C2H2 adsorbed on the Si-precovered (13.0 nm⁻²), Ni/Si-terminated (111) surface of NiSi, supercell area of 1.16 nm²
functional: rev-vdW-DF2
minimum bond length from adsorbed-species carbon to surface silicon: 1.88 Å
largest C-H bond length inside the adsorbate: 1.11 Å
C-C bond length of the adsorbed species: 1.54 Å

CH3CH2CH2CH adsorbed on Si-terminated HfSi(210) (axes b < c < a)
functional: rev-vdW-DF2
minimum bond length from adsorbed-species carbon to surface silicon: 1.91 Å
minimum bond length from adsorbed-species carbon to surface hafnium: 2.33 Å
minimum bond length from adsorbed-species hydrogen to surface hafnium: 2.13 Å
largest C-C bond length inside the adsorbate: 1.53 Å
intra-adsorbate C–H bond length: 1.15 Å

HCHO adsorbed on the (110) facet of Mo3Si with Si as the terminating layer
functional: rev-vdW-DF2
minimum bond length from adsorbed-species carbon to surface silicon: 1.96 Å
minimum bond length from adsorbed-species oxygen to surface molybdenum: 1.96 Å
intra-adsorbate C–H bond length: 1.11 Å
intra-adsorbate C–O bond length: 1.41 Å

CHCHCH on Si-terminated tetragonal WSi2(112)
functional: rev-vdW-DF2
minimum bond length from adsorbed-species carbon to surface silicon: 1.86 Å
minimum bond length from adsorbed-species carbon to surface tungsten: 2.31 Å
largest C-H bond length inside the adsorbate: 1.11 Å
largest C-C bond length inside the adsorbate: 1.48 Å

CHCHCC(ads) on PtSi(011) (b < a < c setting) with outermost Si layer
functional: rev-vdW-DF2
minimum bond length from adsorbed-species carbon to surface silicon: 1.80 Å
largest C-C bond length inside the adsorbate: 1.40 Å
largest C-H bond length inside the adsorbate: 1.10 Å

CHNH adsorbed on Si-terminated ZrSi2(021) (axes c < a < b)
functional: rev-vdW-DF2
minimum bond length from adsorbed-species carbon to surface silicon: 1.89 Å
minimum bond length from adsorbed-species nitrogen to surface zirconium: 2.27 Å
intra-adsorbate C–H bond length: 1.10 Å
intra-adsorbate C–N bond length: 1.30 Å
intra-adsorbate N–H bond length: 1.03 Å

CHCHCHCC adsorbed on silicon-terminated CoSi2(111) after deposition of 16.1 at./nm² of silicon, supercell area of 1.12 nm²
functional: rev-vdW-DF2
minimum bond length from adsorbed-species carbon to surface silicon: 1.82 Å
largest C-C bond length inside the adsorbate: 1.49 Å
largest C-H bond length inside the adsorbate: 1.10 Å

cyclo[CCHCHCHCH] adsorbed on Si-terminated MnP-type RhSi(011) (axes b < a < c)
functional: rev-vdW-DF2
minimum bond length from adsorbed-species carbon to surface silicon: 1.90 Å
minimum bond length from adsorbed-species carbon to surface rhodium: 2.30 Å
largest C-C bond length inside the adsorbate: 1.53 Å
largest C-H bond length inside the adsorbate: 1.10 Å

CHOH/CoSi(100) with mixed Co/Si termination
functional: rev-vdW-DF2
minimum bond length from adsorbed-species carbon to surface silicon: 1.87 Å
minimum bond length from adsorbed-species carbon to surface cobalt: 1.99 Å
intra-adsorbate C–H bond length: 1.10 Å
intra-adsorbate C–O bond length: 1.39 Å
intra-adsorbate O–H bond length: 0.99 Å

cyclo[CCH2CHCHCHCH2CH2CH] adsorbate on the Si-terminated IrSi(011) facet (axes b < a < c)
functional: rev-vdW-DF2
minimum bond length from adsorbed-species carbon to surface silicon: 1.87 Å
minimum bond length from adsorbed-species carbon to surface iridium: 2.49 Å
largest C-C bond length inside the adsorbate: 1.55 Å

Si-terminated C49-TiSi2(021) slab (cell edges a < c < b) with adsorbed C2H4
functional: rev-vdW-DF2
minimum bond length from adsorbed-species carbon to surface silicon: 1.95 Å
largest C-H bond length inside the adsorbate: 1.12 Å
C-C bond length of the adsorbed species: 1.56 Å

CCHCHCHC bound to the silicon-terminated (10-11) face of hexagonal-phase MoSi2
functional: rev-vdW-DF2
minimum bond length from adsorbed-species carbon to surface silicon: 1.83 Å
minimum bond length from adsorbed-species carbon to surface molybdenum: 2.36 Å
largest C-C bond length inside the adsorbate: 1.42 Å
largest C-H bond length inside the adsorbate: 1.10 Å

CH3N(CH2)CHCH(CH3)O adsorbed on the (111) facet of NiSi2 with Si as the terminating layer
functional: rev-vdW-DF2
minimum bond length from adsorbed-species carbon to surface silicon: 2.00 Å
minimum bond length from adsorbed-species oxygen to surface silicon: 1.68 Å
largest C-N bond length inside the adsorbate: 1.46 Å
largest C-C bond length inside the adsorbate: 1.55 Å
intra-adsorbate C–O bond length: 1.43 Å

CHCHCHCHCH adsorbed on the (10-12) facet of TaSi2 with Si as the terminating layer
functional: rev-vdW-DF2
minimum bond length from adsorbed-species carbon to surface silicon: 1.86 Å
minimum bond length from adsorbed-species carbon to surface tantalum: 2.38 Å
largest C-C bond length inside the adsorbate: 1.45 Å